CaO8V4 (space group Cm) by r²SCAN -> calculated whole band gap of the insulating spin 3.34 eV
Ag3F4 (space group R-3m) by r²SCAN+rVV10 -> calculated whole band gap of the insulating spin 1.29 eV